crystal & symmetry & functional & ΔE$_{f}$ [eV/atom] \\
\hline
trigonal SrMnFe$_{4}$O$_{8}$ & P-31m, trigonal & r²SCAN+U & -1.9 \\
Ta8Mn7In5 & P-4m2 & r2SCAN & -0.1 \\
hexagonal CuMgNiCoSe$_{4}$ & P-6m2, hexagonal & r²SCAN+rVV10 & -0.5 \\
trigonal BaCu$_{2}$S$_{2}$ & P-3m1, trigonal & r²SCAN+rVV10 & -1.1 \\
double perovskite Sr$_{2}$YbRuO$_{6}$ & - & r2SCAN & -2.6 \\
cubic YB$_{3}$C$_{3}$ & Pm-3n, cubic & r2SCAN & -0.1 \\
BaTa3GaN & P4/nmm & r2SCAN & -0.4 \\
orthorhombic Bi$_{2}$WO$_{7}$ & Pca2$_{1}$, orthorhombic & r²SCAN+rVV10 & -1.7 \\
monoclinic Ni$_{2}$InAlO$_{5}$ & P2$_{1}$, monoclinic & r²SCAN+U & -2.0 \\
Rh5AuC4 & P3 & r2SCAN & 0.1 \\
LaGaAl & I41md & r2SCAN & -0.7 \\
cubic PaOs & Pm-3m, cubic & r2SCAN & -0.2 \\